Computed values

| formula | symmetry | system | method | formation energy [eV] |
|---|---|---|---|---|
| In8SbAs7 | F-43m | neutral Sb vacancy, Sb-rich | r2SCAN+rVV10 | 2.37 |
| Pt3NiY2Si4 | No. 115 | neutral silicon vacancy, site 1d at 0 0 0.5, Si-rich | DFT (r2SCAN) | 1.20 |
| In3AlN4 | Cm | neutral Al vacancy, Al-rich | DFT (r2SCAN) | 7.56 |
| Mo2SbS2 | P21/m | neutral S vacancy, site 2e at 0.74 0.25 0.01, S-rich | DFT (r2SCAN) | 3.18 |
| Al3AgAs2Se2 | No. 115 | neutral arsenic vacancy, As-rich | DFT (r2SCAN) | 4.49 |
| tetragonal CuSrO2 | - | neutral copper vacancy, Cu-rich | DFT (r2SCAN) | 1.61 |
| CdAg2SiTe4 | No. 121 | neutral silicon vacancy, Si-rich | r2SCAN+rVV10 | 2.38 |
| orthorhombic KH2PO4 | - | neutral potassium vacancy, K-rich | DFT (r2SCAN) | 6.09 |
| ordered Mg0.4Hg0.2Zn0.4Se | No. 119 | neutral zinc vacancy, Zn-rich | r2SCAN+rVV10 | 3.57 |
| Sn3TiO8 | No. 71 | neutral oxygen vacancy, site 4g at 0 0.3 0, O-rich | DFT (r2SCAN) | 4.34 |
| ordered Ba0.875Sr0.125TiO3 | No. 107 | neutral strontium vacancy, Sr-rich | DFT (r2SCAN) | 9.52 |
| proustite (Ag3AsS3) | - | neutral silver vacancy, Ag-rich | DFT (r2SCAN) | 0.31 |
| Ga4AlSb5 | R3m | neutral Al vacancy, Al-rich | r2SCAN+rVV10 | 2.47 |
| HfTi5N5 | C2/m | neutral Ti vacancy, site 2c at 0 0 0.5, Ti-rich | DFT (r2SCAN) | 2.51 |
| Sr6YMnB6O18 | No. 2 | neutral boron vacancy, site 2i at 0.38 0.3 0.04, B-rich | r2SCAN+U | 8.34 |
| V3Ni20B6 | Fm-3m | neutral V vacancy, site 4a at 0 0 0, V-rich | DFT (r2SCAN) | 2.15 |